When cubic SrVO3 [Pm-3m] (spins ferromagnetic) is calculated with DFT-PBEsol (remark: doubtful), the net spin moment is 0.1 Bohr magnetons per atom.
We ran PET-MAD-S 1.6 (machine-learned potential) on TaTi4C5 [R-3m] (+1.5% axial strain in the [0001] direction) and found that its volume per atom is 10 Å³ per atom.
We ran DFT (LDA) on Ga5AlSb6 [Cm] (remark: doubtful: the gap is so narrow that the bands may be crossed or inverted) and found that its calculated minimum direct band gap is 0.055 eV.
When NbTiCSi [P4/mmm] is calculated with DFT-PBEsol, the electronic density of states near the Fermi level (within about 0.2 eV) is 0.449 states/eV per atom and the mean Fermi velocity ⟨v_F⟩ is 4.822 10⁵ m/s.
We ran DFT-PBEsol on LiPdGa2 [Fm-3m] (biaxial ε_∥ = +2.4%, (001) plane) (remark: without LO-TO splitting) and found that its maximum zone-center phonon frequency (no LO-TO splitting) is 370 1/cm.
When Cd2Mn2SeTe3 [Cm] (biaxial ε_∥ = +1.5%, (001) plane) is calculated with DFT-PBEsol, the longest Cd bond length in the first coordination shell is 2.812 Å and the strain component in the direction normal to (001) is -1.967 %.
We ran DFT-r2SCAN on TaSiC2 [P3m1] and found that its electronic density of states near the Fermi level (within about 0.2 eV) is 0.499 states/eV per atom and its mean Fermi velocity ⟨v_F⟩ is 3.228 10⁵ m/s.
We ran rev-vdW-DF2 on B2NP [P-6m2] and found that its min. optical phonon freq. at Γ (imag. as negative) is -207.8 1/cm.